At the DFT (r2SCAN) level, Hf2Pd2GaSb (No. 122) (temperature: 600 K) shows a frequency below which heat is carried (50%) of 46 cm-1 and a frequency below which heat is carried (90%) of 111 cm-1.
At the DFT (r2SCAN) level, CaInF3 (No. 160) (temperature: 300 K) shows a lattice thermal conductivity of 1.9 W/(m K), an isotopically pure lattice thermal conductivity of 1.9 W/(m K), a lattice thermal conductivity in 100 nm grains of 1.5 W/(m K), a lattice thermal diffusivity of 0.90 mm²/s, an isochoric heat capacity of 2.15 MJ/(m³ K) and a heat capacity weighted anharmonic linewidth percent of frequency of 6.6.
At the DFT (r2SCAN) level, BaMgTe2O7 (Ama2) shows a powder d of 2.95 pm/V, a largest d with pump and harmonic polarised alike of 7.16 pm/V and a Miller ratio of 0.140 pm/V.
At the r²SCAN + spin-orbit coupling level, electrons in Ag3AsO4 (P-43n) (remark: The undoped crystal's own electrons and holes change the coefficient by 10 μV/K or more up to 10¹⁹ per cm³ at 300 K, up to 10¹⁹ at 600 K and up to 10²⁰ at 900 K, and the second set's often at heavier doping and lower temperature too. Those values hang on the gap, and on giving electrons and holes the same relaxation time. r2SCAN usually makes a gap too narrow. HSE06 gives these bands a gap of 1.23 eV) shows a highest power factor over relaxation time (300 K) of 1.9 ×10¹⁰ W/(m K² s), a highest power factor over relaxation time (600 K) of 5.3 ×10¹⁰ W/(m K² s) and a highest power factor over relaxation time (900 K) of 9.4 ×10¹⁰ W/(m K² s).